harmonic transition-state theory on rev-vdW-DF2 gives the reaction MoO2Br2* → MoOBr2* + O* on Mo/N-terminated β-Mo2N(001) (remark: this method missed its lab check on barriers; it probably has a faster way to split; further bonds break past the saddle) a decadic logarithm of the forward rate coefficient in s⁻¹ at 200 °C of -3.5, a decadic logarithm of the forward rate coefficient in s⁻¹ at 300 °C of -0.5, a decadic logarithm of the forward rate coefficient in s⁻¹ at 400 °C of 1.6, a log10 k_b (s⁻¹ per site, unit coverages) at 300 °C of 9.9 and a log₁₀ of the surface reaction probability per collision from the gas phase at 300 °C of 0.0.